| formula | space group | case | method | remark | calculated electronic band gap [eV] |
|---|---|---|---|---|---|
| Pb3HgSTe3 | R3m | - | GGA-PBEsol | doubtful: the gap is so narrow that the bands may be crossed or inverted | 0.1 |
| WPtGe | Pnma | - | DFT-LDA | - | 0.0 |
| Al2BAs3 | Imm2 | +1.5% shear strain between [001] and [100] | DD-r2SCANH | - | 1.5 |
| BaNiGe3 | I4mm | - | GGA-PBEsol | - | 0.0 |
| In2GaScN4 | Amm2 | - | HSE | - | 1.8 |
| Ta2Ag | Fmmm | - | OFR2 | - | 0.0 |
| YScSe | P4/nmm | - | HSE03 | - | 0.0 |
| SrAg2SiTe4 | I222 | - | HSE | - | 0.3 |
| NaAgTa2N4 | P1 | - | HSE | - | 2.7 |
| La2TiScSe6 | Fm-3m | under 1 GPa pressure | MS2 | - | 0.0 |
| LaAu6Si2 | P4/mmm | biaxial ε_∥ = +1.6%, (001) plane | vdW-DF3-opt1 | - | 0.0 |
| SnGe8C7 | P3m1 | - | GFN1-xTB (tight binding) | - | 0.0 |